Calculated properties

cubic ordered CdTe0.75Se0.25 (P-43m); PET-MAD-S 1.6+D3(BJ) (machine-learned potential); Voigt–Reuss–Hill shear modulus 12.85 GPa; polycrystalline Young's modulus (Hill) 34.97 GPa; E_mix (ref. CdTe and CdSe, both F-43m) 9.319 meV atom⁻¹; Poisson's ratio (Hill) 0.360; v_L (polycrystal) 3.201 km/s; transverse sound velocity v_t of the polycrystalline aggregate 1.497 km/s
trigonal YSc3In4Al4N12 (P3m1); SevenNet-0+D3(BJ) (machine-learned potential); Debye characteristic temperature from elastic data 538.2 K
rhombohedral iron(III) oxide(0001) surface (R-3c), film thickness 8.9 Å; GGA-PBEsol (remark: doubtful: it includes the strain energy of another functional's geometry); E_surf 1.26 J/m^2 [experimental value: Fe2O3 (R-3c): mean surface energy = 1.35 J/m² (300 K)]
trigonal InBPSb(11-20) surface (P3m1), film thickness 5.8 Å; PBE0@PBE; theoretical minimum vertical band gap 1.803 eV
orthorhombic Sc5InN6(010) surface (Cmmm), film thickness 6.8 Å; MACE-MPA-0 (machine-learned potential); E_surf 1.38 J/m^2
monoclinic In2GaAl3As6 (C2/m), Cd_In, on 1 of 6 sublattice sites; GGA-PBE; DOS within ~0.4 eV of E_F 0.373 states/eV per atom
FeB-type TiSi (Pnma), (100) surface, 6.5 Å film; GGA-PBE; E_surf 2.28 J/m^2
tetragonal ordered Zr0.5Ti0.5O2 (I-4m2), Sb_Ti, on 1 of 5 sublattice sites; GGA-PBE; length of lattice vector a 3.942 Å; unit-cell parameter c 10.42 Å; average bond length at the dopant site (6 nearest neighbors) 2.105 Å; ΔV_atom/V_atom 2.719 %
tetradymite-type Sb2SeTe2 (R-3m), P substituting for Te, under +2% of biaxial strain in the (0001) plane, 25% P; PBE+D3(BJ); length of lattice vector a 4.272 Å; unit-cell parameter c 26.78 Å; average bond length at the dopant site (3 nearest neighbors) 2.754 Å; ΔV_atom/V_atom -6.555 %
magnesium telluride, (110) surface slab, film thickness ~12 Å; PW91; electron affinity (EA) 4.23 eV
orthorhombic silica (Imma), neutral V_Si, 36-atom cell, O-rich growth conditions; LDA (remark: doubtful: it includes the strain energy of another functional's geometry); formation energy E_f 7.95 eV
CoCu2 (P-3m1); GGA-PBEsol; frequency of the lowest Γ-point optical mode (negative values denote imaginary frequencies) 106.9 cm^-1
AlB2-type YB2 (P6/mmm), neutral Y vacancy, 24-atom cell, Y-rich; r²SCAN+rVV10 (remark: doubtful: it includes the strain energy of another functional's geometry); formation energy E_f 4.94 eV
SnSiO4 (Pmn21), (100) surface, 4.4 Å film; LDA; E_surf 2.18 J/m^2
monoclinic Si3GeCSn (Cm); r²SCAN (remark: doubtful); DOS within ~0.4 eV of E_F 0.121 states/eV per atom
wurtzite copper iodide, Mn_Cu, on 1 of 18 sublattice sites; GGA-PBEsol (remark: doubtful: the moment doesn't fit the electron count, so bands are partly filled on this k-mesh); theoretical max. energy gap near E_F 1.159 eV; theoretical E_LUMO − E_HOMO 0.000 eV [experimental value: undoped CuI (γ, F-43m): band gap = 3.1 eV (direct)]
trigonal GeSi8C3 (P3m1), B_C (site 3 of 3), on 1 of 9 sublattice sites; GGA-PBEsol; DOS within ~0.4 eV of E_F 0.178 states/eV per atom
tetragonal Hf2SiAs3 (P-4m2), Ge_As (8-fold site), on 1 of 12 sublattice sites; r²SCAN; ΔE_sub 0.32 eV
monoclinic ordered W0.5Mo0.5Si2 (P2), Ga_Si (site 4 of 8), on 1 of 24 sublattice sites; rev-vdW-DF2 (remark: doubtful: it includes the strain energy of another functional's geometry); ΔE_sub -0.03 eV
Sr2Al3InS8 (Pm); WC; orientationally averaged effective hole mass (harmonic average) 0.916 mₑ
hexagonal molybdenum mononitride(10-10) surface (P63/mmc), film thickness 5.0 Å; GGA-PBE; vacuum work function 4.43 eV [experimental value: MoN (phase not stated): work function = 5.33 eV (capacitor top electrode material)]
HfZr2N3 (Immm), (001) surface, 4.8 Å film; GGA-PBEsol; DOS within ~0.2 eV of E_F 0.621 states/eV per atom
trigonal HfTi2C3 (P-3m1), Zr_Hf, on 1 of 4 sublattice sites; r²SCAN; length of lattice vector a 3.150 Å; unit-cell parameter c 7.685 Å; average bond length at the dopant site (6 nearest neighbors) 2.288 Å; ΔV_atom/V_atom 0.470 %
ScInO3 (R3c), (11-20) surface, 8.1 Å film; GGA-PBEsol; mean nearest-neighbor separation 2.039 Å; film thickness (nucleus to nucleus) 7.301 Å; separation of the closest pair of atoms 1.907 Å
monoclinic ordered Ge0.5Si0.5O2(001) surface (C2), film thickness 6.3 Å; GGA-PBEsol; IP 8.09 eV
tetragonal RuCuAl4(100) surface (I422), film thickness 6.0 Å; vdW-DF-C09 (remark: doubtful: it includes the strain energy of another functional's geometry); E_surf 2.04 J/m^2
rhombohedral BiSbScFeO6 (R3); SCAN; orientationally averaged effective hole mass (harmonic average) 2.271 mₑ; largest on-site spin moment 4.076 Bohr magnetons
HfNb2CN2 (Immm), (001) surface, 9.4 Å film; GGA-PBE; vacuum work function 3.19 eV
monoclinic In2GaAlAs4(010) surface (Cm), film thickness 10.5 Å; HSE06@PBE; theoretical bandgap energy 1.41 eV
Cu3Au-type Au3Li(111) surface, film thickness 11.5 Å; GGA-PBE; vacuum work function 4.26 eV
orthorhombic platinum monogermanide(100) surface, film thickness 8.6 Å; GGA-PBEsol; DOS within ~0.2 eV of E_F 0.448 states/eV per atom
trigonal NiTeSe(11-20) surface (P3m1), film thickness 9.2 Å; LDA (remark: doubtful: it includes the strain energy of another functional's geometry); E_surf 0.97 J/m^2